At the DFT (PBEsol) level, GaLaRu2 in Cmcm (in the unit cell of LaRu2Si) shows a mean nearest-neighbour distance of 2.554 angstrom and a Ga-site bond length averaged over the 5 nearest neighbours of 2.451 angstrom.

At the DFT (PBEsol) level, BMg2N3Zn in I4/mmm shows a D(E) averaged from about 0.4 eV below to about 0.4 eV above EF of 0.121 states/eV per atom, a VRH shear modulus G of 47.94 GPa, a modulus of elasticity (Hill average) of 128.0 GPa, a C11 of 195.7 GPa, a C12 of 117.2 GPa and a C13 of 67.42 GPa.

At the MACE-MPA-0 (machine-learned potential) level, Pb6SnS3Se4 in Cm shows a B0 of 42 GPa.

At the mTASK level, Nb4Al3 in I4/mmm (-3% biaxial strain in the (001) plane) shows a D(E) averaged from about 0.2 eV below to about 0.2 eV above EF of 0.735 states/eV per atom.